## amorphous In-Ga-Zn oxide (In:Ga:Zn = 1:1:2), Zn atom (neighbours O at 1.95, 1.97, 1.98 and 2.00 Å; nearest metal Zn at 2.64 Å), defect-free, quenched sample 6
HSE06 ΔSCF on r2SCAN geometries results
remark: not checked against measurements; a learned potential made the glass
Zn 2p core-level binding energy shift relative to the Zn average in the defect-free film: -0.31 eV

## GaN (P63mc), wurtzite structure, in uniaxial strain normal to (10-10), lateral lattice held
RPBE results
true tensile stress at 16.5% strain: 28.5 GPa
true tensile stress at 18% strain: 26.1 GPa

## gaseous InBr3, name: indium tribromide
ωB97X-D3(BJ) results
In–Br distance (center to ligand): 2.418 Å
Br–In–Br angle: 120 degrees

## tetragonal intermetallic Ru2Al3 (I4/mmm), Os2Al3-type crystal, [100] tensile test, cell otherwise free to relax
r2SCAN meta-GGA results
separation of the neighboring aluminum atoms pulled apart most under tensile loading to 0% strain: 3.076 Å
separation of the neighboring aluminum atoms pulled apart most under tensile loading to 1% strain: 3.106 Å
separation of the neighboring aluminum atoms pulled apart most under tensile loading to 2.5% strain: 3.153 Å
separation of the neighboring aluminum atoms pulled apart most under tensile loading to 5% strain: 3.229 Å
separation of the neighboring aluminum atoms pulled apart most under tensile loading to 7.5% strain: 3.306 Å
separation of the neighboring aluminum atoms pulled apart most under tensile loading to 10% strain: 3.383 Å

## V_O(2H) in amorphous InGaZnO4 obtained with a 270 K/ps quench, mean of the values at the individual sites
DD-PBE0 + transition-state theory with r2SCAN prefactors results
remark: a learned potential made the glass; not checked against measurements; a larger cell would probably lower r2SCAN's barrier at some sites
log10(Γ/s⁻¹) of the minimum-barrier 2 H(metal) → H2 transition, q = 0, T = 100 °C: -9.2
log10(Γ/s⁻¹) of the minimum-barrier 2 H(metal) → H2 transition, q = 0, T = 250 °C: -2.7
log10(Γ/s⁻¹) of the minimum-barrier 2 H(metal) → H2 transition, q = 0, T = 400 °C: 0.9

## polar o-ZrO2 co-doped on the cation sublattice with La (3.12%) and Ta (3.12%), 0 GPa, Zr30LaTaO64 quasirandom supercell, single configuration
HSE06 hybrid DFT results
remark: not checked against measurements
a: 5.283 Å
b-axis lattice constant: 5.074 Å
c-axis lattice parameter: 5.100 Å

## reaction MoI4(g) + 3/2 Si2H6(g) → MoSi2(s) + SiI4(g) + 9/2 H2(g)
RPBE//rev-vdW-DF2 results
remark: this method missed its lab check, putting depositions too far uphill
reaction energy from total electronic energies: -2.77 eV
reaction free energy at 200 °C with each gas at 1 bar: -4.07 eV
reaction free energy at 300 °C with each gas at 1 bar: -4.31 eV
reaction free energy at 400 °C with each gas at 1 bar: -4.55 eV

## Co-for-Cu substitution at the Σ5 (310)[001] STGB of θ-CuAl2, substituting for Cu on the boundary plane, one solute atom per 0.91 nm²
r2SCAN meta-GGA results
remark: not checked against measurements
segregation energy relative to a substitutional site in bulk CuAl2 (negative = favorable segregation): -0.02 eV

## cubic Pt (Fm-3m), freestanding 0.73-nm-diameter nanowire oriented along the [111] direction, temperature 300 K, axial current flow, 19 atoms in the 1D unit cell
RPBE on rescaled PBEsol geometries results
remark: not checked against measurements
ballistic electrical conductance for a chemical potential shift of -0.2 eV: 4.77 G₀
ballistic electrical conductance for a chemical potential shift of -0.1 eV: 5.68 G₀
ballistic electrical conductance for a chemical potential shift of +0.1 eV: 5.59 G₀
ballistic electrical conductance for a chemical potential shift of +0.2 eV: 4.78 G₀

## V_O near the a-HfO2/a-InGaZnO4 interface, within a-HfO2, 3.7 Å beyond interface 1, first shell of 4 Hf
r2SCAN meta-GGA results
remark: one site in one model; shallow levels aren't counted; a lower structure may be missing
charge state stable throughout the band gap of amorphous InGaZnO4: 2 e

## free-standing (100) slab of tetragonal (P42/nmc) HfO2 with 8 cation layers, indices for (a, b, c) = (3.6, 3.6, 5.2) Å, 1 HF(ads) per 37 Å² on each side
LDA on r2SCAN+rVV10 geometries results
remark: not checked against measurements; it may have no barrier to the lower form; rough, as the bare film leaves this phase; only metastable
energy of adsorption on the initially bare film, per HF (negative when energetically favoured): -2.181 eV

## aqueous cleavage of the Si-O bond of Si(OH)2(O⁻)-OSiH3 (a cluster model of SiO2 in an alkali) by HF, associative pathway, 3 additional explicit waters, etchant concentration 1 mol/L
ωB97M-V/SMD//B3LYP-D4 results
remark: this method missed its lab check; the change with temperature is unreliable
ΔG‡ at 80 °C (maximum rise in G from the reactants or any prior minimum): 44.0 kJ mol⁻¹
log10 of the reaction rate per bond in 1/s from the Eyring equation at 80 °C with 1 M etchant: 6.4

## gas-phase reaction Zr(iBu)(NMe2)3 → Zr(NMe2)3 + iBu
a collision-limit estimate on PBE0-D3(BJ) results
remark: not checked against measurements
log10 of the upper-bound first-order rate constant (s⁻¹) in the high-pressure limit at 200 °C: -10.9
log10 of the upper-bound first-order rate constant (s⁻¹) in the high-pressure limit at 300 °C: -5.4
log10 of the upper-bound first-order rate constant (s⁻¹) in the high-pressure limit at 400 °C: -1.6

## P42/nmc-phase Hf0.5Zr0.5O2 whose cation sites are 6.25% Al and whose O sites are 1.56% vacant, the vacancies compensating the dopant, εxx = εyy = -2% referred to the polar phase's (111) plane, this phase's own lowest-energy orientation, one SQS realization, Hf15Zr15Al2O63
r2SCAN+rVV10 results
remark: this method missed its lab check; the tetragonal cell is distorted, and is tetragonal only on average
mean static k value at fixed strain: 30.2
static relative permittivity perpendicular to the film plane, strain held fixed, 4-fold axis inclined about 55° to the normal: 25.2
ε_min^S (static, smallest principal value): 18.8
intermediate principal static κ at fixed strain: 27.7
largest principal static dielectric constant at fixed strain: 44.2

## alpha-Al2O3 (R-3c), C on Al's site next to a vacancy of Al, charge +1, spin 3/2, about C1 symmetry, nucleus: Al with 6 O at 1.83 to 1.98 Å, 1.87 Å from the atom with the most spin
HSE06 hybrid DFT results
remark: a state with opposed spins is lower; the ground state is unsure; the isotropic part lacks core polarization
isotropic hyperfine parameter a for ²⁷Al: -8.86 MHz
²⁷Al dipolar hyperfine coupling b (A∥ = a_iso + 2b): 0.38 MHz

## gaseous Ta(NtBu)(NH2)⁻, doublet, anion of: amido(tert-butylimido)tantalum
ωB97X-D3(BJ) results
zero-point vibrational energy (ZPVE): 4.053 eV